Simulation summary

| crystal | space group | system | method | remark | result |
|---|---|---|---|---|---|
| the reaction NH3* + F* → NH2* + HF* on Ni/Si-terminated NiSi(010) (axes b < a < c) | - | - | rev-vdW-DF2 | - | N-H distance in the transition state (breaking bond) 2.56 Å; H-F distance in the transition state (forming bond) 0.94 Å; magnitude of the transition state's imaginary frequency (rigid slab) 329 cm-1; net Bader charge on the adsorbate in the transition state -0.80 e; zero-point correction to the forward barrier -0.14 eV |
| aqueous oxidation of the Ge-Ge bond of GeH3-GeH3 (a cluster model of germanium) by H2O2 with HCl | - | one-step oxidation by 1 molar preassociated etchant with 3 added explicit waters | ωB97M-V/C-PCM//B3LYP-D4 | this method missed its lab check | Gibbs energy of the reactant complex relative to the separated reactants (25 °C) 52.4 kJ/mol; Gibbs energy of the product complex relative to the separated reactants (25 °C) -331.0 kJ/mol |
| elementary step Al(CH2CHCH2)I* + * → Al(CH2CHCH2)* + I* on Ni2Al3(10-11) with Al termination | - | - | RPBE//rev-vdW-DF2 | - | activation barrier from the adsorbed reactant 0.14 eV |
| Pd2Si (palladium silicide) | #189 | interstitial He (He_i) diffusion, highest-energy TS for 3D migration, He coordination: 4 Pd + 1 Si | r2SCAN | - | vibrational energy ħω of He in the fixed host (lower of two modes across the path) 67 meV; vibrational energy ħω of He in the fixed host (higher of two modes across the path) 81 meV |
| InGaZnO4:Sn (R3m, 25% substitution on the Zn site, [Sn] = 3.1×10²¹ cm⁻³) | - | Ga and Zn in separate layers, periodic neutral dopants, undoped r2SCAN lattice, site symmetry m | r2SCAN | not checked against measurements; the host is distorted throughout the cell; another form is close in energy, and other methods may prefer it | mean nearest-neighbor distance of Sn 2.188 Å; shortest nearest-neighbor distance of Sn 2.118 Å; longest nearest-neighbor distance of Sn 2.353 Å; displacement of Sn from the lattice site 0.27 Å; mean nearest-neighbor distance of the replaced atom in the undoped host 1.987 Å; mean linear lattice strain if the cell were freed 1.083 % |
| Ta | Im-3m | Co on Ta's site at the coherent twin boundary on (112), after sliding sideways from the ideal structure | PBEsol on r²SCAN geometries | not checked against measurements; this method finds another magnetic state | segregation energy (on the site nearest the fault plane, negative if bound) 0.036 eV; segregation energy (on the lowest site near the fault, negative if bound) 0.030 eV |
| sinoite (disilicon dinitride oxide) | - | Si-site vanadium, net magnetization 1 μB (q = 0), 2 μB (q = -1) | r2SCAN | - | mass-weighted displacement ΔQ between the charge states (0/-1) 1.41 amu^½ Å; largest displacement of an atom between the charge states (0/-1) 0.18 Å |
| the aqueous cleavage of the Hf-N bond of HfF3-NH2 (a cluster model of the oxidised surface of a nitride of Hf) by F⁻ | - | 3 further explicit waters, etchant at 1 mol/L, a path on which the metal first binds the new group | PBE0-D3(BJ)/SMD//B3LYP-D4 | this method missed its lab check; includes the metal's uptake of water; the metal may hold too few waters | Gibbs energy of the reactant complex relative to the separated reactants (25 °C) -135.8 kJ/mol; Gibbs energy of the first transition state relative to the separated reactants (Hf-F forms, 25 °C) -97.3 kJ/mol; Gibbs energy of the intermediate relative to the separated reactants (with the bond whole and a new group other than water on the metal, 25 °C) -169.5 kJ/mol; Gibbs energy of the second transition state relative to the separated reactants (Hf-N breaks, 25 °C) -113.5 kJ/mol; Gibbs energy of the product complex relative to the separated reactants (25 °C) -165.7 kJ/mol |
| interstitial oxygen near the interface between amorphous Al2O3 and the underlying amorphous SiO2 | - | distance to interface 1 = 4.7 Å, in a-Al2O3, local coordination 2 Al + 1 O at q = +1, 3 Al at q = -2 | r2SCAN | one site in one model; one charge is only metastable; the glass itself may hold the carrier; includes a wider rearrangement of the stack; its depth differs with its charge; the same calculation in HSE06 missed its lab check | transition level above valence band of amorphous Al2O3 (+1/0) -0.64 eV |
| reaction Ir(hfac)(CO)2* → Ir(CO)2* + hfac* on Ir(111) precovered with 5.6 NH per nm² | - | 1.61 nm² cell, hfac: hexafluoroacetylacetonate | optB88-vdW//rev-vdW-DF2 | the same calculation in rev-vdW-DF2 missed its lab check on clean surfaces' barriers; the layer has a lower arrangement that the search missed; the barrier may be too high, as the path starts above the reactants' lowest state; counts from the reactant's rearranged layer; the top may be too high, as its layer is in a higher form than the reactant's; the search may have missed a lower arrangement of the layer; the clean surface's value is doubtful | energy of the transition state less that on the clean surface, both relative to the gas 0.86 eV |
| a-Ta2O5 (4.7 OH/nm²) | - | C atom (in C8H26HfN4; bonded to 3 H and N; C-N 1.46 Å) of reacted Hf(NMe2)4 (turned into C8H26HfN4 (with H2 from the slab, on O)), adsorbed at a surface density of 0.79 × 10¹⁴ per cm² | r²SCAN on r²SCAN+rVV10 geometries | one small patch, and a learned potential made the glass; the surface is metastable, as it has a lower form; other products may be lower | Bader charge of C (ground state) 0.37 e; Bader charge of C (with the core hole, counting its charge) -0.79 e; adsorbate's gain of Bader electrons with the core hole (which overstates the charge transfer) 0.08 |
| wurtzite GaN co-doped with Mg (16.7% of cation sites) and Ti (16.7% of cation sites) | - | (0001) film biaxially strained by +2%, one Ga32Mg8Ti8N48 SQS, P reversal in 48 f.u., lowest path found, path unconstrained | r²SCAN+rVV10 | - | volume per cation site (at the transition state) 24.20 Å³; c/a ratio (at the transition state) 1.564; calculated band gap (at the transition state) 1.95 eV |